r2SCAN+rVV10 predicts that the reaction Ru(tmm)(CO)3 → Ru(tmm)(CO)2* + CO (Ru(tmm)(CO)3 = tricarbonyl(trimethylenemethane)ruthenium) at a full inhibitor layer of HCOOH (bound by HCOOH + OH* → CHO2* + H2O; 4.1 per nm²) on amorphous SiO2 with 4.1 OH per nm² (1.45 nm² cell) (remark: an unconfirmed saddle; one patch of a glass that a learned potential made; the slab has a lower form) has a Bader charge on the reacting O atom in the transition state of -1.67 e, a Bader charge on the reacting Ru atom in the transition state of 0.84 e and a Bader charge on the reacting C atom in the transition state of 1.15 e.